First-principles data

amorphous InGaZnO4 of low density (4.75 g/cm³), O atom (bonded to 2 In and 1 Ga; 2.92 Å from the defect) at an O vacancy holding one H (charge -1; as H on metal; the missing O was bonded to 2 In and 1 Ga; nearest metals Ga at 1.9 Å, In at 2.0 Å, In at 2.2 Å, Zn at 3.3 Å and Zn at 3.4 Å)
functional: r2SCAN
remark: such values missed their lab check; a learned potential made the glass; the structure isn't a minimum in HSE06; metals trap two of the electrons, and in HSE06 such forms are almost never as stable as charge +1
quadrupole coupling C_Q of ¹⁷O: 4.83 MHz
field-gradient asymmetry η: 0.85

non-crystalline In–Ga–Zn oxide with [In]:[Ga]:[Zn] = 4:2:3, O atom (bonded to 2 In and 1 Zn; 1.76 Å from the defect) at interstitial H (charge -1; as a hydroxyl; nearest metals Zn at 2.5 Å, Zn at 2.5 Å, In at 2.6 Å, In at 2.9 Å and In at 3.0 Å)
functional: HSE06 on r²SCAN geometries
remark: such values missed their lab check; a learned potential made the glass; it may ionize in a larger cell; metals trap two of the electrons, and in HSE06 such forms are almost never as stable as charge +1
quadrupole coupling C_Q of ¹⁷O: 3.44 MHz

non-crystalline In-Zn oxide of metal composition In:Zn = 1:1, O atom (bonded to 2 In and 1 Zn; 2.86 Å from the defect) at an O vacancy (charge 0; the missing O was bonded to 2 In and 1 Zn; nearest metals In at 1.7 Å, Zn at 2.0 Å, In at 2.2 Å, In at 3.1 Å and Zn at 3.8 Å)
functional: HSE06 on r²SCAN geometries
remark: such values missed their lab check; a learned potential made the glass
quadrupole coupling C_Q of ¹⁷O: 6.11 MHz

amorphous In-Ga-Zn oxide (In:Ga:Zn = 1:1:2), O atom (bonded to 1 In, 1 Ga and 2 Zn; to 1 Ga and 3 Zn without the defect; 3.12 Å from the defect) at an O vacancy holding one H (charge -1; as H on metal; the missing O was bonded to 2 In and 2 Zn; nearest metals Zn at 1.6 Å, In at 1.9 Å, Zn at 2.3 Å, In at 2.8 Å and Zn at 3.5 Å)
functional: HSE06 on r²SCAN geometries
remark: such values missed their lab check; a learned potential made the glass; metals trap two of the electrons, and in HSE06 such forms are almost never as stable as charge +1
quadrupole coupling C_Q of ¹⁷O: 2.48 MHz